DFT results

crystal	case	method	remark	segregation energy relative to the most stable bulk Ru site (negative = bound) [eV]
interstitial S at the (10 -6 -4 1)/(8 -6 -2 -9) asymmetric grain boundary (70°) of hcp Ru	site ranked 40 of 76 by stability with a machine-learned interatomic potential (1 = most stable), 0.99 solute atoms/nm²	DFT (r2SCAN)	not checked against measurements	-1.03